According to r²SCAN, an O atom (bonded to 2 In and 2 Ga; 3.54 Å from the defect) at interstitial H (charge -1; as a hydroxyl; nearest metals Ga at 2.5 Å, Ga at 2.7 Å, In at 2.7 Å, Zn at 2.7 Å and Ga at 2.8 Å) in am-InGaZnO$_{4}$ (remark: such values missed their lab check; a learned potential made the glass; it may ionize in a larger cell; metals trap two of the electrons, and in HSE06 such forms are almost never as stable as charge +1; includes a lasting rearrangement of the glass) has a quadrupole coupling C_Q of ¹⁷O of 2.78 MHz and a field-gradient asymmetry η of 0.53.
According to LAK on r2SCAN geometries, an O atom (bonded to 1 In and 2 Ga; 3.94 Å from the defect) at interstitial H (charge -1; as H on metal; nearest metals Ga at 1.5 Å, Ga at 2.5 Å, In at 2.6 Å, In at 3.0 Å and In at 3.1 Å) in amorphous oxide with a metal composition of In:Ga:Zn = 2:2:1 (remark: such values missed their lab check; a learned potential made the glass; usually not the lowest form at this charge; includes a lasting rearrangement of the glass) has a quadrupole coupling C_Q of ¹⁷O of 3.00 MHz.
According to HSE06 on r2SCAN geometries, an O atom (bonded to 3 In and 1 Zn; 2.79 Å from the defect) at an O vacancy (charge 0; the missing O was bonded to 3 In and 1 Zn; nearest metals Zn at 1.6 Å, In at 2.0 Å, In at 2.2 Å, In at 2.4 Å and In at 3.6 Å) in amorphous oxide with a metal composition of In:Ga:Zn = 5:1:3 (remark: such values missed their lab check; a learned potential made the glass; it may ionize in a larger cell) has a quadrupole coupling C_Q of ¹⁷O of -1.91 MHz.
At the r²SCAN level, an O atom (bonded to 1 In and 2 Ga; 2.49 Å from the defect) at interstitial H (charge -1; as a hydroxyl; nearest metals Zn at 2.3 Å, Ga at 2.4 Å, Zn at 2.9 Å, In at 2.9 Å and Ga at 3.0 Å) in amorphous In-Ga-Zn oxide (In:Ga:Zn = 1:2:1) (remark: such values missed their lab check; a learned potential made the glass; metals trap two of the electrons, and in HSE06 such forms are almost never as stable as charge +1; includes a lasting rearrangement of the glass) shows a quadrupole coupling C_Q of ¹⁷O of 3.10 MHz and a field-gradient asymmetry η of 0.54.
According to r²SCAN, an O atom (bonded to 1 In, 1 Ga and 2 Zn; 3.98 Å from the defect) at an O vacancy holding one H (charge +1; as H on metal; the missing O was bonded to 1 In and 2 Ga; nearest metals Ga at 1.9 Å, Ga at 1.9 Å, In at 2.7 Å, Zn at 3.4 Å and In at 3.5 Å) in amorphous oxide with a metal composition of In:Ga:Zn = 1:3:2 (remark: such values missed their lab check; a learned potential made the glass) has a quadrupole coupling C_Q of ¹⁷O of -1.33 MHz and a field-gradient asymmetry η of 0.57.
At the r²SCAN level, an O atom (bonded to 3 In and 1 Zn; 2.46 Å from the defect) at an O vacancy holding two H (charge +2; as one H on metal and a hydroxyl; the missing O was bonded to 3 In; nearest metals In at 1.8 Å, In at 2.3 Å, In at 2.3 Å, In at 3.2 Å and In at 3.6 Å) in amorphous oxide with a metal composition of In:Ga:Zn = 10:1:1 (remark: such values missed their lab check; a learned potential made the glass) shows a quadrupole coupling C_Q of ¹⁷O of 1.90 MHz and a field-gradient asymmetry η of 0.30.
According to r²SCAN, an O atom (neighbours Ga at 1.93 Å (which has 4 O), Zn at 1.96 Å (3 O), Zn at 1.97 Å (4 O), In at 2.25 Å (6 O); 2.26 Å from the defect) at an O vacancy (charge 0; the missing O was bonded to 2 In, 1 Ga and 1 Zn; nearest metals Zn at 1.8 Å, In at 1.8 Å, Ga at 2.3 Å, In at 2.6 Å and Zn at 3.3 Å) in amorphous oxide with a metal composition of In:Ga:Zn = 1:3:6 (remark: such values missed their lab check; a learned potential made the glass; it may ionize in a larger cell; the sign means little, as η is near 1) has a quadrupole coupling C_Q of ¹⁷O of -1.81 MHz and a field-gradient asymmetry η of 0.95.
At the r²SCAN level, an O atom (bonded to 1 Ga and 2 Zn at 1.83 to 1.94 Å) in amorphous gallium-zinc oxide (1:5 Ga:Zn) (defect-free, melt-quenched sample 2) (remark: such values missed their lab check; a learned potential made the glass) shows a quadrupole coupling C_Q of ¹⁷O of 4.85 MHz and a field-gradient asymmetry η of 0.41.
According to HSE06 on r2SCAN geometries, an O atom (bonded to 4 In; 2.92 Å from the defect) at an O vacancy holding one H (charge -1; as H on metal; the missing O was bonded to 1 In and 2 Ga; nearest metals Zn at 1.7 Å, In at 1.8 Å, In at 2.3 Å, In at 2.4 Å and Ga at 3.5 Å) in amorphous oxide with a metal composition of In:Ga:Zn = 4:1:1 (remark: such values missed their lab check; a learned potential made the glass; metals trap two of the electrons, and in HSE06 such forms are almost never as stable as charge +1) has a quadrupole coupling C_Q of ¹⁷O of 2.32 MHz.
According to LAK on r2SCAN geometries, an O atom (bonded to 1 In, 2 Ga and 1 Zn; 3.43 Å from the defect) at interstitial H (charge -1; as H on metal; nearest metals Zn at 1.7 Å, Zn at 1.8 Å, In at 2.4 Å, In at 3.2 Å and Ga at 3.2 Å) in amorphous In-Ga-Zn oxide (In:Ga:Zn = 4:2:3) (remark: such values missed their lab check; a learned potential made the glass; usually not the lowest form at this charge; includes a lasting rearrangement of the glass) has a quadrupole coupling C_Q of ¹⁷O of 2.58 MHz.
According to r²SCAN, an O atom (bonded to 3 Ga; to 4 Ga without the defect; 3.78 Å from the defect) at an O vacancy holding two H (charge 0; as two H on metals; the missing O was bonded to 3 Ga; nearest metals Ga at 1.8 Å, Ga at 1.8 Å, Ga at 2.5 Å, Ga at 3.1 Å and Ga at 3.5 Å) in am-Ga$_{2}$O$_{3}$ (remark: such values missed their lab check; a learned potential made the glass; the sign means little, as η is near 1) has a quadrupole coupling C_Q of ¹⁷O of -2.94 MHz and a field-gradient asymmetry η of 0.93.
According to r²SCAN, an O atom (bonded to 2 In and 2 Zn; to 2 In and 1 Zn without the defect; 3.82 Å from the defect) at interstitial H (charge -1; as a hydroxyl; nearest metals In at 2.7 Å, In at 2.7 Å, In at 2.9 Å, In at 3.1 Å and Zn at 3.1 Å) in amorphous indium-zinc oxide (1:1 In:Zn) (remark: such values missed their lab check; a learned potential made the glass; it may ionize in a larger cell; metals trap two of the electrons, and in HSE06 such forms are almost never as stable as charge +1; includes a lasting rearrangement of the glass; the sign means little, as η is near 1) has a quadrupole coupling C_Q of ¹⁷O of 2.42 MHz and a field-gradient asymmetry η of 0.95.